{"compound": "amorphous-phase InGaZnO₄", "system": "Ga atom (with a share of the trapped electrons; neighbours O at 1.84, 1.91 and 1.91 Å; nearest metal In at 2.64 Å; 1.71 Å from the defect) at an O vacancy holding one H (charge -1; as H on metal; the missing O was bonded to 1 In, 1 Ga and 1 Zn; nearest metals In at 1.6 Å, Ga at 1.7 Å, Zn at 2.5 Å, Zn at 2.7 Å and Ga at 3.7 Å)", "method": "r2SCAN meta-GGA", "remark": "such values missed their lab check; a learned potential made the glass; metals trap two of the electrons, and in HSE06 such forms are almost never as stable as charge +1", "⁷¹Ga NMR quadrupolar coupling parameter C_Q [MHz]": -12.9, "asymmetry η_Q of the quadrupole coupling tensor": 0.68}
{"compound": "reaction step from RuF₅* and AlH₃* to AlH₃F* and RuF₄* on the Ru(0001) facet", "method": "RPBE//rev-vdW-DF2", "remark": "this method puts whole depositions too far uphill", "ΔE of reaction with adsorbates at infinite separation [eV]": -2.24}
{"compound": "c-Si", "system": "chromium at an interstitial site (Crᵢ), charge +1, spin 5/2, about Td symmetry, nucleus: Si with 4 Si at 2.35 to 2.36 Å, 5.95 Å from the atom with the most spin, mean of 12 alike", "method": "HSE06 hybrid DFT", "remark": "the isotropic part lacks core polarization", "isotropic HFCC of ²⁹Si [MHz]": -1.12, "²⁹Si dipolar hyperfine coupling T (A∥ = a_iso + 2T) [MHz]": -0.14}
{"compound": "amorphous In-Zn-O with In:Zn = 1:3", "system": "Zn atom (neighbours O at 1.89, 1.98, 2.03 and 2.06 Å; H at 1.98 Å; nearest metal Zn at 2.95 Å; 1.98 Å from the defect) at interstitial H (charge 0; as H on metal; nearest metals Zn at 1.8 Å, Zn at 2.0 Å, In at 2.3 Å, In at 3.0 Å and Zn at 3.1 Å)", "method": "r2SCAN meta-GGA", "remark": "a learned potential made the glass; the structure isn't a minimum in HSE06; this form is never the stable one in HSE06", "s contribution to the local spin moment in the PAW sphere [electrons]": -0.007, "p-orbital spin population in the atom's PAW sphere [electrons]": -0.001, "d-projected spin population within the atomic PAW sphere [electrons]": 0.030}
{"compound": "amorphous SiO₂ surface bearing 4.1 OH groups per nm²", "system": "tetrakis(dimethylamido)molybdenum adsorbed on a full inhibitor layer of acetic acid (bound by AcOH + OH* → C2H3O2* + H2O; 3.4 per nm²), less one molecule per cell,, A = 1.45 nm² per cell", "method": "r²SCAN+rVV10", "remark": "not checked against measurements; one patch of a glass that a learned potential made; the slab has a lower form", "energy of molecular adsorption, with negative values meaning bound [eV]": -0.74}
{"compound": "W(110) with 8.0 F per nm² on its terrace", "system": "etch step *WO2 + *F → WO2F(g) (the W is an adatom, and takes F from the terrace), 1.13 nm² cell", "method": "r²SCAN+rVV10", "ZPE correction to the activation energy [eV]": -0.02}
{"compound": "reaction of HCl with In(OH)₂(H₂O)–AsH₂ (model compound for InAs) that cleaves the In–As linkage in aqueous solution", "system": "3 additional explicit water molecules, 1 M preassociated etchant, incoming ligand binds to the metal first", "method": "ωB97M-V/SMD//B3LYP-D4", "remark": "this method missed its lab check; includes the metal's uptake of water; the metal may hold too few waters", "E_el(product complex) − E_el(separated reactants) [kJ/mol]": -67.3}
{"compound": "Mo(110)-supported Pt5 cluster", "system": "most stable isomer not lying flat on the surface", "method": "r²SCAN+rVV10", "closest Pt···Pt contact within the cluster [Å]": 2.59, "minimum distance to surface Mo atoms [Å]": 2.46, "cluster net charge from Bader analysis [e]": -2.84, "total Hirshfeld spin moment of the cluster [Bohr magnetons]": 0.0, "E_adh (vs. isolated cluster at its as-adsorbed geometry, positive if bound) [eV]": 18.04}
{"compound": "hydroxylated β-Ga₂O₃(010) with 5.8 terminal and 5.8 bridging OH/nm²", "system": "reaction O-GaMe2* + N2O → O-GaMe(OMe)* + N2 (oxidant's insertion; following O-H* + GaMe3 → O-GaMe2* + CH4; the grafted Ga is bonded to one O and one OH of the surface), A = 1.37 nm² per surface cell", "method": "transition-state theory on HSE06-D3(BJ)//r²SCAN+rVV10", "remark": "not checked against measurements", "base-10 logarithm of the per-site rate (s⁻¹, per free site) of barrier crossing from the gas at 1 Torr and 100 °C": -25.4, "base-10 logarithm of the per-site rate (s⁻¹, per free site) of barrier crossing from the gas at 1 Torr and 200 °C": -19.3, "base-10 logarithm of the per-site rate (s⁻¹, per free site) of barrier crossing from the gas at 1 Torr and 300 °C": -15.3, "base-10 logarithm of the per-site rate (s⁻¹, per free site) of barrier crossing from the gas at 1 Torr and 400 °C": -12.5, "common logarithm of the rate constant in s⁻¹ for the adsorbed reactant to cross the barrier at 100 °C": -18.8, "common logarithm of the rate constant in s⁻¹ for the adsorbed reactant to cross the barrier at 200 °C": -12.1}
{"compound": "Ir", "space_group": "Fm3̄m, No. 225", "system": "diffusion of interstitial helium, p(He) = 1 bar, dilute-solution approximation, compound formation neglected", "method": "r²SCAN+rVV10 + harmonic transition-state theory on rescaled r²SCAN geometries and vibrations", "remark": "not checked against measurements", "log10 permeability in atoms/(m·s) at 100 °C": -76.9, "log10 permeability in atoms/(m·s) at 400 °C": -35.3, "log10 permeability in atoms/(m·s) at 800 °C": -16.1}
{"compound": "monoclinic HfO₂", "system": "complex formed by oxygen-site nitrogen and hafnium-site aluminum (N_O–Al_Hf), charge -1, spin 1/2, on the O site with 3 Hf at a mean 2.08 Å, about C1 symmetry, nucleus: Al with 5 O at 1.85 to 2.12 Å and 1 N at 1.99 Å, part of the defect, 1.99 Å from the atom with the most spin", "method": "HSE06 hybrid DFT", "remark": "this charge is never the stable one", "²⁷Al quadrupolar coupling constant [MHz]": 4.62, "asymmetry of the EFG tensor": 0.64, "Voronoi spin population of the atom [electrons]": -0.004, "atomic s spin population ρ_s (PAW sphere) [electrons]": -0.004, "p-orbital spin population in the atom's PAW sphere [electrons]": -0.004}
{"compound": "NiSi", "space_group": "Pnma, No. 62", "system": "silicon-site ruthenium (Ru_Si), chemical potentials bounded by the elemental phases or spontaneous vacancy formation, competing compounds not considered", "method": "optB86b-vdW on r²SCAN geometries", "remark": "not checked against measurements", "solution energy of Ru under Ni-rich conditions, relative to bulk Ru [eV]": 1.48, "solution energy of Ru under Si-rich conditions, relative to bulk Ru [eV]": 2.46}